Simulation summary

## In4AlGaSe3S3 (No. 8), (001) plane strained biaxially by +1%
LDA results
hole mass (harmonic mean over directions): 0.359 m_e

## TeMoO6 (P4/mbm), at 15 GPa
PBEsol results
remark: doubtful
hole mass (harmonic mean over directions): 1.842 m_e

## CaMg3H8 (No. 71), at a pressure of 3 GPa
GLLB-SC results
hole mass (harmonic mean over directions): 1.075 m_e

## Ga3AlB2N6 (No. 38), at a pressure of 0.5 GPa
vdW-DF-cx results
remark: doubtful
hole mass (harmonic mean over directions): 0.612 m_e

## Li2TaAsO6 (No. 146)
PBEsol results
hole mass (harmonic mean over directions): 2.165 m_e

## SnSi3O8 (No. 5), (001) plane strained biaxially by +1%
PBE results
remark: doubtful
hole mass (harmonic mean over directions): 3.040 m_e

## Zn5Se3Te2 (No. 44), +2% [001] uniaxial strain
PBE+D3(BJ) results
hole mass (harmonic mean over directions): 0.378 m_e
energy relative to the unstrained cell: 1.430 meV/atom
uniaxial stress, positive in tension: 0.881 GPa

## beta-Lu2Si2O7, (010) plane strained biaxially by +1%
PBEsol results
remark: doubtful
hole mass (harmonic mean over directions): 2.646 m_e

## Sc2Se3 (Pnma), +2% biaxial strain in the (100) plane, other dimensions held
r2SCAN results
hole mass (harmonic mean over directions): 0.485 m_e
energy relative to the unstrained cell: 8.280 meV/atom
mean in-plane stress, positive in tension: 3.114 GPa

## Mg2HfGeO6 (No. 146)
LAK results
remark: doubtful
hole mass (harmonic mean over directions): 1.737 m_e

## YAlO3 (No. 155)
r2SCAN results
remark: doubtful
hole mass (harmonic mean over directions): 1.742 m_e

## InAl2Sb2As (No. 156), at a pressure of 6 GPa
PBEsol results
hole mass (harmonic mean over directions): 0.162 m_e

## GaAl2P3 (No. 156), under biaxial strain of -2.4% in the (0001) plane, other dimensions fixed
PBEsol+D3 results
hole mass (harmonic mean over directions): 0.301 m_e

## Ge2SiN4 (No. 6), uniaxial ε_[010] = +2%, ε⊥ = 0
PBE+D3(BJ) results
remark: doubtful
hole mass (harmonic mean over directions): 1.186 m_e

## MgScLuO4 (No. 107)
PBE results
hole mass (harmonic mean over directions): 1.216 m_e

## YScAlN3 (Imm2)
WC results
hole mass (harmonic mean over directions): 0.381 m_e